DFT results

r²SCAN run on K4 Mg1 S8 Ti3 in R-3m, #166 finished: rigidity modulus = 35 GPa, tensile modulus = 88 GPa
r2SCAN+U run on Ba1 K1 La1 O9 Re1 Ti2 in P3m1, #156 finished: max. atomic moment = 1.17 Bohr magnetons, volume magnetization μ_0M = 0.00 T, energy of the lowest non-ferromagnetic order relative to the ferromagnetic state = -141.2 meV per magnetic atom